DFT results

Compound	Symmetry	Case	Theory	Remark	Result
chlorinated monoclinic HfO2(-111), with 9.2 Cl per nm²	-	ligand transfer Cl* + Hdmae → dmae* + HCl (dmae = 2-dimethylaminoethoxide), which hands dmae to a top Hf atom (originally bonded to 4 O and 3 Cl), 1.31 nm² cell	r²SCAN+rVV10	a far lower form of the product probably exists; includes the strain of a crowded layer	zero-point correction to the reaction energy (from the separated reactants to the separated products) -0.04 eV
Cu	Fm-3m	brittle cleavage along a (100) sheet of La solutes occupying Cu lattice sites, 3.92 La atoms/nm² (1 per 4 primitive surface cells), charge-neutral supercell, cleaved between atomic layers 1.79 Å apart, La on the relaxed cleavage surface	r2SCAN	-	Bader charge of La 1.38 e; shortest La-Cu distance 2.794 Å; height of La above the outermost host atom 1.08 Å
a regular Si-Si bond with added F near the interface of Si4O5N2 on Si(001)	-	0.1 Å into the amorphous Si4O5N2 from interface 2	HSE06	one site in one model; the defect moves or rebonds away from this site; its depth differs with its charge	net spin moment (charge state -1) 0.00 μB; length of the F atom's shortest bond, to Si (charge state -1) 1.649 Å; intrinsic atomic orbital (IAO) charge of the F atom (charge state -1) -0.59 e
near-interfacial H_i defect in the a-Al₂O₃/single-layer MoS₂ heterostructure	-	0.4 Å into the monolayer MoS2 from interface 2, bonded to 1 O at charge +1, bonded to 1 Al at charge -1, Fermi level at the VBM of monolayer MoS2, against H2 molecules	HISS	one site in one model; not checked against measurements	formation energy (charge 0) 1.38 eV
a-InZnO (In:Zn = 1:5)	-	O atom (neighbours Zn at 1.86 Å (which has 4 O), Zn at 1.90 Å (4 O), Zn at 1.91 Å (5 O)), defect-free cell from quench 6, reconstructed into a lower-energy geometry, 1 eV spectral smearing, energy scale anchored to the experimental peak of ZnO	r²SCAN with a full core hole	such values missed their lab check; a learned potential made the glass	onset of the O K-edge absorption (where the cross-section reaches 0.25 Mb) 531.55 eV; centroid of the O K-edge absorption (over 528 to 548 eV) 538.76 eV; peak energy of the O K-edge absorption (1st of 3 peaks) 534.2 eV; peak energy of the O K-edge absorption (2nd of 3 peaks) 536.6 eV; peak energy of the O K-edge absorption (3rd of 3 peaks) 546.8 eV
Ta2C	P-3m1	added Si atom, having taken the site of one C, which it pushed off	r2SCAN	-	Bader charge of Si -0.74 e; magnetic moment of Si 0 μB; relaxation volume 14.0 Å³; shortest Si-Ta distance 2.32 Å; shortest Si-C distance 2.53 Å
hexagonal GeO₂	-	Y_Ge, total magnetization (μB): 1 for q = +2, 2 for q = +1	HISS	it has rearranged away from the named sites; the same atoms are lower as another defect; the spin is unsure; may be a broken-symmetry spin state; this method missed its lab check	transition level above valence band (+2/+1) 1.22 eV; transition level below conduction band (+2/+1) 5.70 eV
[Ru(SO₄)₂(OH)(H₂O)₃]²⁻ anion in water	-	octahedral, doublet, ligand bound by 2 sulfuryl O; ligand, in any protonation state: sulfate	B3LYP-D4/C-PCM with no outer waters	-	O-H bond length of the most positive H 0.972 Å; zero-point energy 331.6 kJ/mol; coordination number of Ru 6
Si₂N₂O (amorphous, surface groups per nm²: 1.7 NH₂, 3.4 OH, 3.4 NH)	-	etch step (*NH)2(*O)Si(OH) + HF(g) + NH3(g) → (*NH)2(*O)SiF + H2O(g) + NH3(g) (HF replacing OH, with NH3 as the proton's relay), cleavage of the 1.62 Å bond of the Si initially coordinated by O at 1.62 and 1.66 Å and N at 1.70 and 1.73 Å, cell area 1.18 nm²	r²SCAN+rVV10	a proton is already shared or passed in the adsorbed state; one patch of a glass that a learned potential made; one site of one small amorphous model; the saddle covers only a later part of the step; the surface is metastable, as it has a lower form	zero-point correction to the activation barrier (from the adsorbed state) -0.02 eV
cubic Y2O3	Ia-3	Al on Y's site next to interstitial H, charge 0, spin 1/2, on the Y site with 6 O at a mean 2.28 Å, about C1 symmetry, nucleus: O with 4 Y at 2.23 to 2.31 Å and 1 H at 2.49 Å, 2.49 Å from the atom with the most spin	HSE06	this charge is never the stable one	net p spin on the atom (in its PAW sphere) 0.029 electrons
baddeleyite (ZrO₂)	-	Mo_Zr, charge 0, spin 1, about C1 symmetry, nucleus: Zr with 7 O at 2.06 to 2.26 Å, 3.45 Å from the atom with the most spin	r²SCAN on HSE06 geometries	hardly checked against measurements for such a metal; the isotropic part is numerically unsure by about 3 MHz; the isotropic part lacks core polarization; in a test radical the isotropic part was over 25% off the all-electron value	isotropic ⁹¹Zr hyperfine coupling a -4.24 MHz
decomposition of surface-bound SiH(CH₃)₃ to surface-bound Si(CH₃)₃ and H on Ru(0001) with 5.9 coadsorbed Cl atoms per nm²	-	in-plane cell area 1.02 nm²	rev-vdW-DF2	this method missed its lab check on clean surfaces' barriers	activation barrier from the adsorbed reactant 0.26 eV
MoP	P-6m2	N bound to the Mo vacancy	PBEsol on rescaled r²SCAN geometries	not checked against measurements	log10 of the vacancies per host atom needed to trap half of the N (100 °C) -17.8; log10 of the vacancies per host atom needed to trap half of the N (400 °C) -10.1; log10 of the vacancies per host atom needed to trap half of the N (800 °C) -6.6
CH₃OH(ads) → CH₂OH(ads) + H(ads) on Mo(321) at a N(CH₃)₂ precoverage of 3.6 nm⁻²	-	in-plane cell area 1.11 nm²	harmonic transition-state theory on RPBE//rev-vdW-DF2	the reactant is unbound in this method, so this means little	log10 of the forward rate constant in s⁻¹ (200 °C) 3.8; log10 of the forward rate constant in s⁻¹ (300 °C) 5.3; log10 of the forward rate constant in s⁻¹ (400 °C) 6.4
h-BN	P63/mmc	Mg on B's site next to a vacancy of N, at the measured lattice, charge -1, spin 1/2, about Cs symmetry, nucleus: Mg with 3 N at 1.91 to 2.34 Å, part of the defect, 2.36 Å from the atom with the most spin	PBEsol on HSE06 geometries	the isotropic part lacks core polarization	isotropic ²⁵Mg hyperfine coupling a -27.7 MHz; axial ²⁵Mg hyperfine coupling b (A∥ = a + 2b) -1.49 MHz
freestanding (110)-oriented rutile TiO₂ (P42/mnm) film 6 cation layers thick	-	bare 2×1 supercell of 38 Å² with 1 Ge substituting for Ti, dopants in the surface cation layer	LDA on r²SCAN+rVV10 geometries	the same calculation in r2SCAN+rVV10 missed its lab check	segregation energy from the film's middle (negative if favorable) -0.071 eV per Ge